First-principles data

| Crystal | Space group | Functional | Formation energy from the elements [eV/atom] |
|---|---|---|---|
| ZnCdMgO3 | Cm | MACE-MPA-0 (machine-learned potential) | -1.8 |